Simulation summary

- oxygen vacancy with 2 incorporated hydrogen atoms near the interface of amorphous HfO2 on amorphous InGa3Zn2O8, 6.3 Å into the amorphous InGa3Zn2O8 from interface 1: DFT (r2SCAN) (remark: one site in one model; a nearby site is lower; a lower state of another sort isn't counted; a lower structure may be missing; the passivant doesn't stay bonded at the defect; the defect moves or rebonds away from this site; includes a wider rearrangement of the stack; not checked against measurements) Eb (positive = bound) vs. 2 isolated interstitial H atoms 4.9 Å into a-InGa3Zn2O8, EF at the VBM of a-InGa3Zn2O8 -0.39 eV, H binding energy, positive when bound, referenced to 2 separate H_i 4.9 Å into a-InGa3Zn2O8, EF at mid-gap of a-InGa3Zn2O8 -0.39 eV